DFT results

HSE06 predicts that a neutral Al vacancy in TiGaAl (I41/amd) (24-atom cell) has an electronic density of states near the Fermi level (within about 0.4 eV) of 0.360 states/eV per atom.

r²SCAN+D3(BJ)-ATM gives a Bi dopant on a Zr site in monoclinic zirconia (No. 14) (1 in 16) a total spin moment per cell of 1 μ_B and a largest atomic spin magnetic moment of 0.160 μ_B.

HSE06 predicts that a (010)-oriented surface of KCl2 (No. 12) (6.5 Å film) has an IP of 6.50 eV.

r²SCAN-L predicts that a Zn dopant on a Ge site (next to 1 Ge, 4 Hf and 4 Ta) in Hf2Ta3Ge4 (No. 14) (1 in 16) (remark: doubtful: it includes the strain energy of another functional's geometry) has a substitution energy E_sub of 0.16 eV.